First-principles data

[r2SCAN+rVV10] m-phase ZrO2 (P21/c) containing barium at 6.25% and niobium at 12.5% of all cations, zero external stress, random alloy modelled by one Zr26Nb4Ba2O64 SQS: Bader charge of Nb (average) = 2.85 e, Bader charge of Zr (average) = 2.68 e, Bader charge of Ba (average) = 1.54 e, Bader charge of O (average) = -1.32 e
[r2SCAN+rVV10] tetragonal P42/nmc HfO2 with Mg and Nb substituting 3.12% and 6.25% of the cations, respectively, zero external stress, random alloy modelled by one Hf29Nb2MgO64 SQS: Bader charge of Nb (average) = 2.85 e, Bader charge of Hf (average) = 2.74 e, Bader charge of Mg (average) = 1.77 e, Bader charge of O (average) = -1.36 e